Computed values

[HSE06 (relaxed in HSE06)] one added water molecule (whole or as two hydroxyls) in amorphous In-Zn oxide (In:Zn = 2:1), at a site beside a void where it rests at charge 0 as two hydroxyls, with O bonded to Zn at 1.94 Å, In at 2.24 Å, and O bonded to Zn at 2.10 Å, In at 2.21 Å, In at 2.25 Å, Fermi level at the conduction band minimum, against water vapour (remark: a learned potential made the glass; not checked against measurements, and a related check on crystals missed; without dispersion; one site in one model): formation energy (charge 0) = -2.12 eV
[r2SCAN+rVV10//rev-vdW-DF2] Al/Ir-terminated IrAl(110) with adsorbed Al(CH3)F (remark: the same calculation in rev-vdW-DF2 missed its lab check): formation energy (against Al(s), CH4(g), HF(g) and H2(g)) = -2.95 eV
[HSE06] chlorine substituting for oxygen in amorphous gallium zinc oxide with Ga:Zn = 1:5, site-averaged, EF at the CBM, relative to ½Cl2 and ½O2 (remark: a learned potential made the glass; not checked against measurements): formation energy (charge +1) = 2.02 eV
[HSE06 (relaxed in HSE06)] O_i defect in amorphous In-Zn oxide, cation ratio In:Zn = 1:1, site that forms a peroxide in charge state 0, with one O bonded to Zn at 2.12 Å and In at 2.19 Å and the other to In at 2.25, 2.34 and 2.55 Å, EF at the CBM, relative to ½O2 (remark: a learned potential made the glass; not checked against measurements, and a related check on crystals missed; one site in one model; includes a lasting rearrangement of the glass): formation energy (charge -1) = 0.77 eV, formation energy (charge -2) = -0.15 eV